First-principles data

Crystal & Symmetry & Case & Theory & Result \\
\hline
Ag8Ge4TeSe4S7 & P1 & - & r2SCANh & calculated bandgap 1.34 eV \\
Li2Mg2Cu & R-3m & (10-14) surface & LDA & work function 3.52 eV \\
antifluorite rubidium oxide & - & (331) face & r2SCAN & γ$_{surf}$ 0.25 J m⁻² \\
RhAsSe & P2$_{1}$3 & - & DD-r2SCANH with spin-orbit coupling & calculated bandgap 1.30 eV \\